## NH3 + Cl → NH2 + HCl reaction with all species adsorbed on Mo(321)
RPBE//rev-vdW-DF2 results
remark: not checked against measurements
energy of reaction with all species adsorbed separately: 1.55 eV

## amorphous InGaZnO4, O atom (neighbours Ga at 1.87 Å (which has 5 O), Ga at 1.91 Å (4 O), In at 2.19 Å (5 O), In at 2.38 Å (6 O)), defect-free, quenched sample 3, 1 eV broadening, energy scale calibrated to ZnO's measured peak
r²SCAN with half a core hole results
remark: such values missed their lab check; a learned potential made the glass
O K-edge XANES onset energy at σ = 0.25 Mb: 532.49 eV
center of gravity of the O K-edge absorption from 528 to 548 eV: 539.16 eV
position of the 1st of 2 absorption peaks at the O K edge: 534.9 eV
hν at the 2nd of 2 O K-edge absorption maxima: 540.8 eV

## amorphous Si3N4 with 4.3 NH2 and 4.3 NH per nm², RuO4 adsorbed on a full inhibitor layer of hexafluoroacetylacetone (enol) (bound by Hhfac + NH2* → C5HO2F6* + NH3; 1.7 per nm²), 1.16 nm² cell
rev-vdW-DF2//r²SCAN+rVV10 results
remark: not checked against measurements; one patch of a glass that a learned potential made; the slab has a lower form
adsorption energy for molecular (undissociated) adsorption, negative if favorable: -0.35 eV

## gaseous SnF2(OH)⁻, singlet, anion of: difluoro(hydroxo)tin
ωB97X-D3(BJ) results
ZPE correction: 0.428 eV
minimum harmonic frequency ω_min: 111 cm^-1
maximum harmonic wavenumber ν̃_max: 3871 cm^-1

## Cu (111), bare, bis(cyclopentadienyl)cobalt adsorbed, cell footprint 0.88 nm²
transition-state theory on optB88-vdW//r²SCAN+rVV10 results
remark: not checked against measurements
Arrhenius activation energy of molecular desorption at 250 °C: 1.02 eV
decadic logarithm of the molecular desorption rate constant in s⁻¹ at 150 °C: 4.9
decadic logarithm of the molecular desorption rate constant in s⁻¹ at 250 °C: 7.2
decadic logarithm of the molecular desorption rate constant in s⁻¹ at 350 °C: 8.8
decadic logarithm of the molecular desorption rate constant in s⁻¹ at 450 °C: 9.9

## amorphous Ga-Zn oxide (Ga:Zn = 1:2), Ga atom (neighbours O at 1.86, 1.99, 1.99 and 2.17 Å; H at 1.63 Å; nearest metal Zn at 2.91 Å; 1.63 Å from the defect) at interstitial H (charge -1; as H on metal; nearest metals Ga at 1.6 Å, Zn at 1.8 Å, Zn at 2.8 Å, Ga at 2.9 Å and Ga at 2.9 Å)
LAK ΔSCF on r²SCAN geometries results
remark: not checked against measurements; a learned potential made the glass; usually not the lowest form at this charge; without the cell's charged background, about 0.2 eV higher per unit of positive charge
Ga 2p BE shift vs. mean Ga BE of the defect-free film: 0.03 eV

## BH2OC(CF3)(CHC(CF3)(O)) on Rh(211)
optB88-vdW//rev-vdW-DF2 results
remark: the same calculation in rev-vdW-DF2 missed its lab check on binding energies
harmonic ΔG_ads at 200 °C, 10 Pa: -1.52 eV
harmonic ΔG_ads at 300 °C, 10 Pa: -1.22 eV
harmonic ΔG_ads at 400 °C, 10 Pa: -0.92 eV

## Al7BN8 [Cm], Ge_Al defect, ordered compound, not a random alloy, Wyckoff site 4b, 4 × N at d_avg = 1.88 Å
HSE06 results
nearest-neighbor Ge-N distance (charge state +1): 1.83 Å
Ge dopant offset from the lattice site at q = +1: 0.01 Å
nearest-neighbor Ge-N distance (charge state -1): 1.93 Å
Ge dopant offset from the lattice site at q = -1: 0.23 Å
nearest-neighbor Ge-N distance (charge state -2): 1.96 Å
Ge dopant offset from the lattice site at q = -2: 0.27 Å

## gas-phase dissociative ionization e⁻ + SbCl2(SMe) → SbCl(SMe)⁺ + Cl + 2 e⁻
B2GP-PLYP-D3(BJ)//ωB97X-D3(BJ) results
remark: not checked against measurements
thermochemical threshold at 0 K: 10.75 eV

## gaseous GaF2⁻, singlet, anion of: gallium difluoride
ωB97X-D3(BJ) results
ZPE correction: 0.073 eV

## threefold-coordinated Ge atom bonded to two Ge and one O, close to the Al2O3/Ge(001) interface, 0.3 Å into the Ge from interface 2, the lower (001) face of Ge against Al2O3, total charge 0, reaction: Ge• + H2 → Ge-H + H
LC-ωPBE results
remark: one path at one site in one model; the released atom ends up bonded, not free; an end point may not be fully relaxed; the path dips below its start; not checked against measurements
initial-state energy, E_IS, with the lone neutral dangling bond and H2 in the gas phase as the energy zero: 0.24 eV

## surface reaction CHNC(CH3)NCH_ads → CHNC(CH3)NC_ads + H_ads on CoAl(110), Al/Co termination
harmonic transition-state theory on RPBE//rev-vdW-DF2 results
log10 of the forward rate coefficient in s⁻¹ at 200 °C: 12.3
log10 of the forward rate coefficient in s⁻¹ at 300 °C: 12.5
log10 of the forward rate coefficient in s⁻¹ at 400 °C: 12.6
log10 of the site-normalized backward rate constant in s⁻¹ at unit coverages, 300 °C: 4.2